First-principles data

LiNbO3-type ZnTiO3 (R3c), ion: H, by: interstitial, directions: 3 | r²SCAN (on a learned potential's structures, which DFT didn't relax again where its forces were small, with any size correction from that potential's own relaxations) | activation barrier for interstitial hydrogen migration in three dimensions 0.66 eV
GeVO4 (I41md) | r²SCAN+U (on a learned potential's structures, which DFT didn't relax again where its forces were small, with any size correction from that potential's own relaxations) | activation barrier for interstitial hydrogen migration in three dimensions 1.36 eV